Within r2SCAN meta-GGA, chalcopyrite CuAlSe2 is found to have a lattice thermal conductivity in its best direction at 300 K by the Boltzmann equation in r2SCAN of 6.04 W/(m K) and a rise in the lattice thermal conductivity in r2SCAN at 300 K with one isotope of each element of 0.8 %.